Computed values

According to rev-vdW-DF2, Ti2Si3C3Sn2 in R3m has a net magnetization of 0.06 μB per atom.
At the DFT-r2SCAN level, Ru2IrCo in P3m1 (+2% biaxial strain parallel to (0001)) shows a net magnetization of 0.53 μB per atom.
At the DFT-PBEsol level, Mn2Cu3 in I4/mmm (+0.5% axial strain in the [100] direction) shows a net magnetization of 1.47 μB per atom.
At the DFT-r2SCAN level, Rb3MnF5 in P4/mbm shows a net magnetization of 0.56 μB per atom.